{"formula": "trigonal Zn₂CaP₂", "sg": "P-3m1", "case": "biaxial ε∥ = -2%, (0001) plane", "xc": "PBEsol+D3(BJ)", "remark": "doubtful", "electron effective mass m* [m_0]": 0.34}
{"formula": "trigonal AlGa₂Sb₃", "sg": "P3m1", "xc": "r2SCAN+D3(BJ)", "electron effective mass m* [m_0]": 0.06}
{"formula": "rhombohedral Hf₃Si₃N₈", "sg": "R3", "xc": "AM05", "electron effective mass m* [m_0]": 0.98}
{"formula": "tetragonal PbCdO₂", "sg": "P4mm", "case": "4.5 GPa", "xc": "PBE", "remark": "doubtful", "electron effective mass m* [m_0]": 0.58}
{"formula": "alpha-Ge₃N₄", "case": "biaxial ε∥ = -2.4%, (0001) plane", "xc": "PBEsol", "electron effective mass m* [m_0]": 0.26}
{"formula": "tetragonal ordered Mo₀.₅W₀.₅O₃", "sg": "P4mm", "case": "ε_[110] = -3.6%, uniaxial", "xc": "GLLB-SC", "remark": "doubtful: the cells may differ in a second way, such as a distortion that only some of them made, so their differences needn't come from the stated change", "electron effective mass m* [m_0]": 0.39}
{"formula": "monoclinic AlLa₃O₆", "sg": "Cm", "xc": "PBEsol", "electron effective mass m* [m_0]": 0.66}
{"formula": "SiC3", "sg": "Imm2", "case": "+1% uniaxial strain along [100]", "xc": "GFN1-xTB (tight binding)", "electron effective mass m* [m_0]": 0.74}